Task: estimate the r2SCAN meta-GGA result for an In atom (bonded to 6 O; 3.67 Å from the defect) at an O vacancy (charge 0; the missing O was bonded to 1 In, 1 Ga and 2 Zn; nearest metals In at 1.7 Å, Zn at 1.9 Å, Zn at 2.1 Å, Ga at 2.6 Å and In at 3.3 Å) in a-InGaZnO4 (remark: not checked against measurements; a learned potential made the glass; with the core hole its sign may differ).
Answer: ΔE_B(In 1s, initial state) with respect to the pristine-film In average 0.24 eV and In 1s binding energy shift without final-state effects, relative to the same atom in the absence of the defect 0.00 eV